{"formula": "fluorinated monoclinic HfO2(001) with a bridging-F coverage of 7.6 nm⁻²", "case": "recoil ejection of Hf from the surface, kick along the outward normal to the Hf atom, which has 4 Hf-O and 2 Hf-F bonds to the surface and lies 1.13 Å below the highest atom, 1.06 nm² cell at 0 K, one trajectory after a recoil of 17.35 eV, the departing fragment being the kicked atoms with any ligands that hung on them, less any that have broken away", "xc": "r²SCAN molecular dynamics", "remark": "may be off, as the trajectory didn't conserve energy well", "magnetic moment within the departing fragment's atomic spheres (at 138.08 fs) [μB]": 0.00, "magnetic moment within the departing fragment's atomic spheres (at 181.38 fs) [μB]": 0.00, "magnetic moment within the departing fragment's atomic spheres (at 225.27 fs) [μB]": 0.00, "magnetic moment within the departing fragment's atomic spheres (at 278.78 fs) [μB]": 0.00, "magnetic moment within the departing fragment's atomic spheres (at 330.17 fs) [μB]": 0.00, "magnetic moment within the departing fragment's atomic spheres (at 371.67 fs) [μB]": 0.00}